At the HISS level, neodymium oxyfluoride (P4/nmm, no. 129) shows a theoretical band gap of 4.41 eV. According to HSE06+BSE, magnesium telluride (R-3m, no. 166) (uniaxial [11-20] strain of +1%) has a refractive index at 589 nm with excitons of 2.636. According to PBEsol, TiTaMo2Ge2 (P4mm) has a density of states within about 0.2 eV of the Fermi level of 0.730 states/eV per atom. At the r2SCAN level, L12 Pt3Sn (Pm-3m) (+0.5% biaxial strain in the (111) plane) shows a theoretical band gap of 0.00 eV. According to TASK, LiTiPdIn intermetallic (F-43m, no. 216) has a mean electron effective mass of 1.54 m_e. At the r2SCAN level, the lanthanum zinc arsenide LaZnAs (Cmcm, no. 63) shows a volume of 22.5 Å³/atom. At the PET-OMat-S (machine-learned potential) level, Cu₃Pt intermetallic (I4/mmm, no. 139) shows a volume of 12.9 Å³/atom. According to MS-PBEl, TiRh₄Zn₂Ga intermetallic (P4/mmm, no. 123) has a density of states within about 0.2 eV of the Fermi level of 0.207 states/eV per atom. At the r2SCAN+D3(BJ) level, CaC₄Se₄ (I4₁/amd, no. 141) shows a formation energy of 0.16 eV/atom. According to r2SCAN, Hg₂SeS (C2/m, no. 12) has a volume of 25.0 Å³/atom. At the PBEsol+D3(BJ)-ATM level, Ba3CaTe4 (Cmmm) shows a volume of 37.6 Å³/atom. According to PBEsol, Zn₆SeTe₅ (Pmm2, no. 25) has a bulk modulus of 52 GPa.